SiO₂(101) (α-cristobalite, 4.9 Cl/nm²), etch step (*O)SiCl3 + Cl2(g) → *OCl + SiCl4(g) (Cl2 breaking the last Si-O back bond; once the site has reacted with 2 HCl), 1.63 nm² slab model
functional: RPBE//r²SCAN+rVV10
remark: r2SCAN+rVV10 missed its lab check on barriers; a lower path may exist
activation energy Ea with respect to the adsorbed reactant state: 2.63 eV
ETS (relative to separated reactants): 2.75 eV
reverse activation energy relative to the adsorbed products: 2.04 eV
overall activation barrier including desorption (largest uphill energy difference from any state to a later one): 2.75 eV

Ge(111)-2×2 with adatoms, otherwise clean, reaction F* + H* → HF(g) (recombinative desorption) at an adatom and the nearest rest atom (Ge-F and Sn-H), lateral cell area of 1.66 nm²
functional: RPBE//r²SCAN+rVV10
remark: r2SCAN+rVV10 missed its lab check on barriers
Ea: 1.11 eV
reverse activation energy from the adsorbed products: 0.87 eV

Si₃N₄ (amorphous, surface F: 4.3 nm⁻², surface NH: 4.3 nm⁻²), etch step (*N)3SiF + CF4(g) → (*N)2SiF2 + *N(CF3) (CF4 breaking the Si-N back bond), Si site with initial bond lengths Si-F 1.58 Å and Si-N 1.73, 1.77, 1.80 Å, breaking the 1.73 Å bond, 1.16 nm² cell
functional: RPBE//r²SCAN+rVV10
remark: r2SCAN+rVV10 missed its lab check on barriers; a lower path may exist; a structure isn't fully relaxed; its edge-sharing tetrahedra may be unusually reactive; one patch of a glass that a learned potential made; one site of one small amorphous model; the surface is metastable, as it has a lower form
activation energy Ea with respect to the adsorbed reactant state: 3.90 eV
ETS (relative to separated reactants): 4.03 eV
reverse barrier height: 2.33 eV
overall activation barrier ΔE‡ (largest uphill difference between any state and a subsequent one): 4.03 eV

(110) surface of germanium with every outermost atom terminated by a single hydrogen atom, etch step (*Ge)(*GeH)2GeH + Br(g) → (*Ge)(*GeH)2Ge• + HBr(g) (Br• taking H), 1.36 nm² slab model
functional: HSE06-D3(BJ)//r²SCAN+rVV10
remark: this method missed its lab check on barriers; a barrierless path may exist; a higher saddle may lie on the way; a lower path may exist; its electronic state is in doubt; other bonds change too; semilocal DFT tends to lower or remove radicals' barriers; the etchant has already bound at the start; the saddle may be that of another motion
reaction barrier relative to the initial structure of the pathway: 0.73 eV
overall activation barrier including desorption (largest uphill energy difference from any state to a later one): 0.73 eV

otherwise H-covered Si(001)-2×1, reaction Ga(CH3)2* + H* → GaCH3* + CH4(g) (elimination from an adsorbed fragment; the group's CH3 leaves with the other site's H) at neighbouring atoms of two dimers in one row (Ge-Ga(CH3)2 and Ge-H), 2.36 nm² cell
functional: RPBE//r²SCAN+rVV10
remark: not checked against measurements
Ea: 1.72 eV
reverse activation energy relative to the adsorbed products: 1.83 eV

amorphous InGaZnO4 with 6.9 OH per nm², reaction O-H* + SiH2Cl2 → O-SiH2Cl* + HCl (first ligand exchange), 1.16 nm² cell
functional: rev-vdW-DF2//r²SCAN+rVV10
remark: r2SCAN+rVV10 missed its lab check on barriers; a higher saddle may lie on the way; one patch of a glass that a learned potential made
reaction barrier with respect to the adsorbed initial state: 0.60 eV
energy of the transition state with respect to the infinitely separated reactants: -0.34 eV
reverse activation energy relative to the adsorbed products: 0.56 eV
largest energy rise from any state to any later state along the reaction coordinate, including product desorption: 0.60 eV

H-terminated GaN(0001)-(2×2) with N adatoms, reaction Zn(C2H5)2(g) + H* → ZnC2H5* + C2H6(g) (exchange with a surface group; the molecule's C atom bonds to the surface group's H atom, and the rest of the molecule stays on the surface) at a surface N adatom, lateral cell area of 1.05 nm²
functional: HSE06-D3(BJ)//r²SCAN+rVV10
remark: not checked against measurements; a lower path may exist
energy barrier measured from the adsorbed state: 1.50 eV
TS energy vs. separated reactants: 0.68 eV
reverse activation energy from the adsorbed products: 2.01 eV
overall barrier height, largest energy difference between any state and a later, higher one, counting desorption: 1.50 eV

clean InN(000-1)-2×2 with In adatoms, reaction Al(CH3)3(g) → Al(CH3)2* + CH3* (dissociative adsorption; Al(CH3)2 goes to the N rest atom and CH3 to the In adatom) at an adatom and the nearest rest atom (bare In and bare N), 1.30 nm² cell
functional: HSE06-D3(BJ)//r²SCAN+rVV10
remark: r2SCAN+rVV10 missed its lab check on barriers
energy barrier measured from the adsorbed state: 0.01 eV
TS energy vs. separated reactants: -3.28 eV
activation energy of the reverse reaction: 0.76 eV